Formula  System  Theory  Remark  Result
gallium zinc oxide (amorphous, 5 Ga per 1 Zn)  Ga atom (bonded to 5 O at 1.87 to 2.07 Å), no defects, quench #5  HSE06 on r²SCAN geometries  such values missed their lab check; a learned potential made the glass  quadrupole coupling C_Q of ⁷¹Ga -11.9 MHz
amorphous In-Ga-Zn-O (In:Ga:Zn = 2:3:1)  Ga atom (bonded to 4 O at 1.82 to 1.86 Å), no defects, quench #4  DFT-r2SCAN  such values missed their lab check; a learned potential made the glass  quadrupole coupling C_Q of ⁷¹Ga -4.5 MHz; field-gradient asymmetry η 0.75
indium gallium oxide (amorphous, 1 In per 2 Ga)  Ga atom (bonded to 4 O; 2.75 Å from the defect) at interstitial H (charge +1; as a hydroxyl; nearest metals Ga at 2.6 Å, Ga at 2.6 Å, Ga at 2.7 Å, Ga at 3.1 Å and In at 3.3 Å)  DFT-r2SCAN  such values missed their lab check; a learned potential made the glass; includes a lasting rearrangement of the glass; the sign means little, as η is near 1  quadrupole coupling C_Q of ⁷¹Ga -20.0 MHz; field-gradient asymmetry η 0.97
amorphous In-Ga-Zn-O (In:Ga:Zn = 3:2:1)  Ga atom (bonded to 4 O; 3.74 Å from the defect) at an O vacancy (charge 0; the missing O was bonded to 3 In; nearest metals In at 1.7 Å, In at 2.0 Å, In at 2.3 Å, Ga at 3.0 Å and Ga at 3.5 Å)  LAK on r²SCAN geometries  such values missed their lab check; a learned potential made the glass  quadrupole coupling C_Q of ⁷¹Ga -16.8 MHz